First-principles data

We ran DFT (r2SCAN) on SnGe3C2 (space group Cm) (pressurized to 8 GPa) and found that its minimum optical phonon frequency ω_min at the Γ point (imaginary modes negative) is 75.61 cm⁻¹.
When ZrTa2C (space group Cmmm) (+2% biaxial strain in the (001) plane, other dimensions held) is calculated with optPBE-vdW, the minimum optical phonon frequency ω_min at the Γ point (imaginary modes negative) is 104.5 cm⁻¹.